Calculations on the reactant complex in the gas-phase reaction of MoO2Br2 with HOSiH2OSiH2OH to give MoO(OSiH2OSiH2OH)(OH)Br2 (singlet; second reactant: a molecular model of a pair of neighbouring silanols; surface modeled: silica) with ωB97X-D3(BJ) yield a H-O bond length (bond that breaks during the reaction) of 0.97 angstrom, a bond order (Mayer) of the H–O bond broken on going from reactants to products of 0.93, a d(Mo–O) for the bond formed by the reaction of 4.19 angstrom, a Mo-O Mayer bond order (bond formed by the reaction) of 0.00, a d(H–O) for the bond formed by the reaction of 2.06 angstrom and a H-O Mayer bond order (bond formed by the reaction) of 0.03.
Calculations on the transition state of the gas-phase reaction MoCp2 + HOSiH2OSiH2OH → MoH(OSiH2OSiH2OH)Cp2 (singlet path; second reactant: a molecular model of a pair of neighbouring silanols; surface modeled: silica) with ωB97X-D3(BJ) yield a d(H–O) of the breaking bond of 1.24 angstrom, a breaking-bond H-O MBO of 0.40, a Mo···H separation in the nascent bond of 1.78 angstrom, a Mayer bond index for the forming Mo-H bond of 0.46, a Mo···O separation in the nascent bond of 2.21 angstrom and a Mayer bond index for the forming Mo-O bond of 0.30.
Calculations on the gas-phase reaction CH3CH2OH + Si(CH3)(OSiH3)3 → CH4 + Si(OSiH3)3(OCH2CH3) (second reactant: a molecular model of a methyl; surface modeled: a low-k organosilicate) with ωB97X-D3(BJ) yield a r(H–O) of the reacting bond in the first reactant of 0.96 angstrom, a MBO(H–O) for the reacting bond in the first reactant of 0.98, a r(Si-C) for the reacting bond of reactant 2 of 1.84 angstrom, a Mayer bond index for the Si-C bond that reacts in the second reactant of 1.22 and a q(Si) (Hirshfeld, reacting atom of reactant 2) of 0.57 e.
Calculations on the gas-phase reaction HN(CH3)2 + Si(OH)(OSiH3)3 → H2O + Si(OSiH3)3(N(CH3)2) (second reactant: a molecular model of a lone silanol; surface modeled: silica) with ωB97X-D3(BJ) yield a length of the newly formed H–O bond in the first product of 0.96 angstrom, a Mayer bond index for the H-O bond formed in the first product of 1.00, a r_Si–N (new bond in product 2) of 1.69 angstrom, a Mayer bond order of the new Si-N bond in the second product of 1.21 and a Hirshfeld charge q(Si) at the reaction site of product 2 of 0.57 e.